First-principles data

| Compound | Symmetry | Method | Result |
|---|---|---|---|
| Na2HfGeSe4 | P2/m | r2SCAN shifted to the HSE06 gap | calculated blueshift of the absorption onset from the bandgap 1.03 eV; photon energy hν at the 10 per micron onset of direct absorption 2.21 eV; α_dir(589 nm) 4.3 per μm; ideal solar cell efficiency η (thickness L = 0.5 μm, direct absorption) 11.3 % |
| tetragonal Tl₅Br₄F | #139 | r2SCAN+rVV10 shifted to the HSE06 gap | calculated blueshift of the absorption onset from the bandgap 0.00 eV; photon energy hν at the 10 per micron onset of direct absorption 3.56 eV; α_dir(589 nm) 0.00 per μm; ideal solar cell efficiency η (thickness L = 0.5 μm, direct absorption) 12.4 % |
| monoclinic Fe₃O₂(PO₄)₂ | #14 | r2SCAN+U shifted to the HSE06 gap | calculated blueshift of the absorption onset from the bandgap 0.02 eV; photon energy hν at the 10 per micron onset of direct absorption 2.21 eV; α_dir(589 nm) 0.00 per μm; ideal solar cell efficiency η (thickness L = 0.5 μm, direct absorption) 20.2 % |
| tetragonal Li₁₄MgSi₄ | #122 | r2SCAN shifted to the HSE06 gap | calculated blueshift of the absorption onset from the bandgap 0.21 eV; photon energy hν at the 10 per micron onset of direct absorption 1.14 eV; α_dir(589 nm) 44 per μm; ideal solar cell efficiency η (thickness L = 0.5 μm, direct absorption) 8.0 % |
| triclinic Sr₁₇Ge₆N₁₄ | #2 | r2SCAN shifted to the HSE06 gap | calculated blueshift of the absorption onset from the bandgap 0.38 eV; photon energy hν at the 10 per micron onset of direct absorption 1.55 eV; α_dir(589 nm) 22 per μm; ideal solar cell efficiency η (thickness L = 0.5 μm, direct absorption) 13.8 % |
| monoclinic Ac₂Mn₂S₅ | #12 | r2SCAN shifted to the HSE06 gap | calculated blueshift of the absorption onset from the bandgap 0.45 eV; photon energy hν at the 10 per micron onset of direct absorption 3.30 eV; α_dir(589 nm) 0.00 per μm; ideal solar cell efficiency η (thickness L = 0.5 μm, direct absorption) 11.7 % |
| orthorhombic ReO₂ | #60 | r2SCAN shifted to the HSE06 gap | calculated blueshift of the absorption onset from the bandgap 0.43 eV; photon energy hν at the 10 per micron onset of direct absorption 1.54 eV; α_dir(589 nm) 44 per μm; ideal solar cell efficiency η (thickness L = 0.5 μm, direct absorption) 20.5 % |
| tetragonal CuInTeO₆ | #102 | r2SCAN shifted to the HSE06 gap | calculated blueshift of the absorption onset from the bandgap 0.30 eV; photon energy hν at the 10 per micron onset of direct absorption 2.39 eV; α_dir(589 nm) 0.00 per μm; ideal solar cell efficiency η (thickness L = 0.5 μm, direct absorption) 14.9 % |
| monoclinic RhSbS₃ | #11 | r2SCAN+rVV10 shifted to the HSE06 gap | calculated blueshift of the absorption onset from the bandgap 0.44 eV; photon energy hν at the 10 per micron onset of direct absorption 1.19 eV; α_dir(589 nm) 29 per μm; ideal solar cell efficiency η (thickness L = 0.5 μm, direct absorption) 14.9 % |
| TlMgTeI | P3m1 | r2SCAN shifted to the HSE06 gap with spin–orbit coupling | calculated blueshift of the absorption onset from the bandgap 0.63 eV; photon energy hν at the 10 per micron onset of direct absorption 2.97 eV; α_dir(589 nm) 0.00 per μm; ideal solar cell efficiency η (thickness L = 0.5 μm, direct absorption) 7.5 % |
| orthorhombic Cu₃NbTe₂S₂ | #35 | r2SCAN shifted to the HSE06 gap | calculated blueshift of the absorption onset from the bandgap 0.69 eV; photon energy hν at the 10 per micron onset of direct absorption 2.63 eV; α_dir(589 nm) 0.00 per μm; ideal solar cell efficiency η (thickness L = 0.5 μm, direct absorption) 10.4 % |
| monoclinic AgMg₂InS₄ | #8 | r2SCAN shifted to the HSE06 gap | calculated blueshift of the absorption onset from the bandgap 0.23 eV; photon energy hν at the 10 per micron onset of direct absorption 3.99 eV; α_dir(589 nm) 1.3 per μm; ideal solar cell efficiency η (thickness L = 0.5 μm, direct absorption) 21.8 % |
| tetragonal NaLaTc₂O₈ | #82 | r2SCAN shifted to the HSE06 gap | calculated blueshift of the absorption onset from the bandgap 0.26 eV; photon energy hν at the 10 per micron onset of direct absorption 1.88 eV; α_dir(589 nm) 0.66 per μm; ideal solar cell efficiency η (thickness L = 0.5 μm, direct absorption) 19.6 % |
| Na2TlNp3Te6 | C2/m | r2SCAN+rVV10 shifted to the HSE06 gap | calculated blueshift of the absorption onset from the bandgap 0.12 eV; photon energy hν at the 10 per micron onset of direct absorption 2.02 eV; α_dir(589 nm) 21 per μm; ideal solar cell efficiency η (thickness L = 0.5 μm, direct absorption) 27.4 % |
| orthorhombic BiCdS₂Cl | #62 | r2SCAN shifted to the HSE06 gap with spin–orbit coupling | calculated blueshift of the absorption onset from the bandgap 0.16 eV; photon energy hν at the 10 per micron onset of direct absorption 2.76 eV; α_dir(589 nm) 0.00 per μm; ideal solar cell efficiency η (thickness L = 0.5 μm, direct absorption) 13.9 % |
| orthorhombic SrCaGe | #62 | r2SCAN shifted to the HSE06 gap | calculated blueshift of the absorption onset from the bandgap 0.05 eV; photon energy hν at the 10 per micron onset of direct absorption 1.70 eV; α_dir(589 nm) 50 per μm; ideal solar cell efficiency η (thickness L = 0.5 μm, direct absorption) 27.0 % |
| triclinic AgSbP₂S₆ | #2 | r2SCAN+rVV10 shifted to the HSE06 gap | calculated blueshift of the absorption onset from the bandgap 0.50 eV; photon energy hν at the 10 per micron onset of direct absorption 3.07 eV; α_dir(589 nm) 0.00 per μm; ideal solar cell efficiency η (thickness L = 0.5 μm, direct absorption) 10.8 % |
| trigonal TlCrPuO₆ | #163 | r2SCAN shifted to the HSE06 gap | calculated blueshift of the absorption onset from the bandgap 0.08 eV; photon energy hν at the 10 per micron onset of direct absorption 1.96 eV; α_dir(589 nm) 22 per μm; ideal solar cell efficiency η (thickness L = 0.5 μm, direct absorption) 25.5 % |
| orthorhombic La₆BO₆N₃ | #63 | r2SCAN shifted to the HSE06 gap | calculated blueshift of the absorption onset from the bandgap 1.11 eV; photon energy hν at the 10 per micron onset of direct absorption 4.24 eV; α_dir(589 nm) 0.0068 per μm; ideal solar cell efficiency η (thickness L = 0.5 μm, direct absorption) 2.6 % |
| Tl3P11 | Cm | r2SCAN+rVV10 shifted to the HSE06 gap | calculated blueshift of the absorption onset from the bandgap 0.36 eV; photon energy hν at the 10 per micron onset of direct absorption 1.46 eV; α_dir(589 nm) 23 per μm; ideal solar cell efficiency η (thickness L = 0.5 μm, direct absorption) 20.1 % |
| monoclinic Tl₃Bi₂NpSe₆ | #12 | r2SCAN+rVV10 shifted to the HSE06 gap | calculated blueshift of the absorption onset from the bandgap 0.45 eV; photon energy hν at the 10 per micron onset of direct absorption 2.26 eV; α_dir(589 nm) 6.4 per μm; ideal solar cell efficiency η (thickness L = 0.5 μm, direct absorption) 21.1 % |
| triclinic In₂GaCl₃ | #2 | r2SCAN+rVV10 shifted to the HSE06 gap | calculated blueshift of the absorption onset from the bandgap 0.39 eV; photon energy hν at the 10 per micron onset of direct absorption 2.82 eV; α_dir(589 nm) 1.6 per μm; ideal solar cell efficiency η (thickness L = 0.5 μm, direct absorption) 19.8 % |
| La5C2Br9 | Pnma | r2SCAN+rVV10 shifted to the HSE06 gap | calculated blueshift of the absorption onset from the bandgap 0.09 eV; photon energy hν at the 10 per micron onset of direct absorption 2.69 eV; α_dir(589 nm) 0.00 per μm; ideal solar cell efficiency η (thickness L = 0.5 μm, direct absorption) 11.0 % |
| orthorhombic CdIn₂Br₄ | #55 | r2SCAN+rVV10 shifted to the HSE06 gap | calculated blueshift of the absorption onset from the bandgap 0.15 eV; photon energy hν at the 10 per micron onset of direct absorption 3.57 eV; α_dir(589 nm) 0.00 per μm; ideal solar cell efficiency η (thickness L = 0.5 μm, direct absorption) 9.3 % |
| trigonal LuAgSe₂ | #164 | r2SCAN shifted to the HSE06 gap | calculated blueshift of the absorption onset from the bandgap 0.57 eV; photon energy hν at the 10 per micron onset of direct absorption 2.82 eV; α_dir(589 nm) 0.00 per μm; ideal solar cell efficiency η (thickness L = 0.5 μm, direct absorption) 7.7 % |
| triclinic Cs₃SnPSe₇ | #2 | r2SCAN+rVV10 shifted to the HSE06 gap | calculated blueshift of the absorption onset from the bandgap 0.08 eV; photon energy hν at the 10 per micron onset of direct absorption 2.99 eV; α_dir(589 nm) 0.00 per μm; ideal solar cell efficiency η (thickness L = 0.5 μm, direct absorption) 11.8 % |
| orthorhombic BaHgS₂ | #26 | r2SCAN+rVV10 shifted to the HSE06 gap | calculated blueshift of the absorption onset from the bandgap 0.08 eV; photon energy hν at the 10 per micron onset of direct absorption 2.88 eV; α_dir(589 nm) 2.5 per μm; ideal solar cell efficiency η (thickness L = 0.5 μm, direct absorption) 20.5 % |
| tetragonal K₅Se₃ | #87 | r2SCAN+rVV10 shifted to the HSE06 gap | calculated blueshift of the absorption onset from the bandgap 2.00 eV; photon energy hν at the 10 per micron onset of direct absorption 4.51 eV; α_dir(589 nm) 0.55 per μm; ideal solar cell efficiency η (thickness L = 0.5 μm, direct absorption) 8.6 % |
| TaS4 | C2/c | r2SCAN+rVV10 shifted to the HSE06 gap | calculated blueshift of the absorption onset from the bandgap 0.46 eV; photon energy hν at the 10 per micron onset of direct absorption 1.96 eV; ideal solar cell efficiency η (thickness L = 0.5 μm, direct absorption) 21.2 % |
| triclinic NaCu₂ThCl₈ | #2 | r2SCAN+rVV10 shifted to the HSE06 gap | calculated blueshift of the absorption onset from the bandgap 0.00 eV; photon energy hν at the 10 per micron onset of direct absorption 1.05 eV; α_dir(589 nm) 0.16 per μm; ideal solar cell efficiency η (thickness L = 0.5 μm, direct absorption) 15.0 % |
| PtVSe4 | Cm | r2SCAN+rVV10 shifted to the HSE06 gap | calculated blueshift of the absorption onset from the bandgap 0.44 eV; photon energy hν at the 10 per micron onset of direct absorption 1.35 eV; α_dir(589 nm) 39 per μm; ideal solar cell efficiency η (thickness L = 0.5 μm, direct absorption) 16.3 % |
| monoclinic K₂Ga₂As₂O | #12 | r2SCAN shifted to the HSE06 gap | calculated blueshift of the absorption onset from the bandgap 0.42 eV; photon energy hν at the 10 per micron onset of direct absorption 2.85 eV; α_dir(589 nm) 0.87 per μm; ideal solar cell efficiency η (thickness L = 0.5 μm, direct absorption) 18.9 % |